Computed values

DD-r²SCAN run on alpha-Al2O3 (R-3c), interstitial Mo, net spin 2 μB at charge +4 and 3 μB at charge +3 (remark: the same atoms are lower as another defect; an unsure charge correction) finished: transition level above valence band (+4/+3) = 2.26 eV, transition level below conduction band (+4/+3) = 7.89 eV
HISS run on β-silicon nitride, substitutional Ti impurity at the Si site adjacent to the H interstitial, N↑ − N↓ equivalent to 0 μB at q = +1 and 1 μB at q = 0, higher-lying local minimum at q = 0 (remark: this method missed its lab check) finished: transition level above valence band (+1/0) = 2.90 eV, transition level below conduction band (+1/0) = 3.72 eV
r2SCAN meta-GGA run on gallium nitride (GaN), substitutional Ca impurity at the Ga site adjacent to a missing N atom, energetically preferred configuration in each charge state (remark: not checked against measurements) finished: transition level above valence band (+2/+1) = 0.24 eV, pressure coefficient of the transition level's height above the valence band (+2/+1) = -23 meV/GPa, pressure coefficient of the transition level's depth below the conduction band (+2/+1) = 59 meV/GPa
HSE06 hybrid DFT run on silicon (Si), substitutional Te impurity adjacent to a substitutional Te impurity, energetically preferred configuration in each charge state finished: transition level above valence band (+1/0) = 1.05 eV, pressure coefficient of the transition level's height above the valence band (+1/0) = -13 meV/GPa, pressure coefficient of the transition level's depth below the conduction band (+1/0) = -4 meV/GPa